{"formula": "Rh₂Ti", "sg": "#65", "case": "(001) plane strained biaxially by +0.5%", "xc": "DFT-r2SCAN", "average volume per atom [Å³ per atom]": 14.3}